According to DFT (r2SCAN), Rh3Sb2S2 (I2_13) has a ρ_calc of 7.80 g/cm³, a signed distance to the hull of all other phases (positive above) of 168 meV/atom, a cohesive energy (E_coh) of 4.34 eV/atom and a density of states at the Fermi level of 0.33 per eV per atom.
At the DFT (r2SCAN) level, YHfHgGa2 (Pmc2_1) (treated as non-magnetic) shows a ΔHf of -0.5 eV/atom.
At the DFT (r2SCAN) level, NaLi6NbO6 (R-3m) shows a ρ_calc of 3.09 g/cm³, a signed distance to the hull of all other phases (positive above) of 26 meV/atom and a cohesive energy (E_coh) of 4.72 eV/atom.
According to DFT (r2SCAN), YHf4TaGa4 (P4/m) has an incompressibility of 119 GPa.
At the DFT (r2SCAN) level, Hf6W2C7 (P-3m1) shows a ρ_calc of 13.55 g/cm³, a signed distance to the hull of all other phases (positive above) of 49 meV/atom, a cohesive energy (E_coh) of 8.00 eV/atom and a density of states at the Fermi level of 0.19 per eV per atom.
At the DFT-PBE level, V3B4P (P-6m2) shows a ΔHf of -0.8 eV/atom.
According to DFT (r2SCAN), Zr6Ta3Mo2C9 (R-3m) (no spin) has a ρ_calc of 8.98 g/cm³, a cohesive energy (E_coh) of 7.66 eV/atom and a density of states at the Fermi level of 0.29 per eV per atom.
At the DFT (r2SCAN) level, KNiO2 (I-42d) shows a highest magnetic moment on any atom of 1.66 Bohr magnetons, a μ0M of 0.00 T and an energy gain of the FM state over the most stable alternative spin configuration of -186.7 meV per magnetic atom.
At the r²SCAN+U+rVV10 level, InCrF3 (P3121) shows a magnetic moment of 0.8 μB/atom.
At the DFT (r2SCAN) level, TiMo2C3 (P6_3/mmc) shows an incompressibility of 332 GPa.
At the G0W0@r²SCAN (with r²SCAN's spin-orbit coupling added) level, BaSc2Se4 (Cmcm) shows a calculated spin-orbit-corrected G0W0 minimum direct gap of 2.24 eV and a calculated direct QP gap minus fundamental QP gap (G_0W_0, SOC included) of 0.46 eV.
According to QSGW, chalcopyrite magnesium germanium diphosphide has a lowest direct quasiparticle bandgap at the QSGW level of 2.64 eV. Experiment gives MgGeP2 (sphalerite, F-43m) a band gap of 2.0 eV.
At the DFT (r2SCAN) level, GdNi3IrB (P6/mmm) shows a ρ_calc of 11.42 g/cm³, a signed distance to the hull of all other phases (positive above) of 71 meV/atom, a cohesive energy (E_coh) of 5.65 eV/atom and a density of states at the Fermi level of 0.58 per eV per atom.
According to a learned potential, on a structure that the potential relaxed and DFT didn't, BaZr2F10 (C2/c) has a mean atomic volume of the structure optimised with a machine-learned potential and not with DFT of 19.45 Å³ per atom, a MLFF formation energy E_form of the MLFF-optimised structure without DFT re-optimisation of -4.007 eV/atom and a ML-potential decomposition energy (negative if stable, structure relaxed by the potential and not by DFT) of 67 meV/atom.
At the a fit to the RPA's screening (on r²SCAN's bands) level, Li2In2GeSe6 (Cc) shows an inverse screening length of 1.16 Å⁻¹.
According to DFT (r2SCAN), LiMnS2 (I4_1/amd) has a volume per atom of 16 Å³ per atom.